When a neutral missing P atom (site 6 of 6) in InAl3B2P6 in #156 (36 atoms per supercell, pure elements as reference) is calculated with DFT (r2SCAN), the defect formation energy is 0.68 eV.